Computed values

According to r2SCAN+D3(BJ)-ATM, Ba₄SiGeS₄Se₄ (Pm) (+0.75% uniaxial strain along [010]) has a V/N of 28.9 A^3/atom.
According to RS-DDH, Ca2SnO4 (Pbam) (at 3 GPa) has a calculated minimum direct band gap of 5.609 eV. Experimentally, Ca2SnO4 (Pbam) at ambient pressure has a band gap of 5.05 eV.